V3SiC [Cmcm]; DFT (r2SCAN); √⟨u_a²⟩ of C at 298 K 0.060 Å; rms displacement of C along the b axis at 298 K 0.062 Å; C c-axis RMS displacement at 298 K 0.061 Å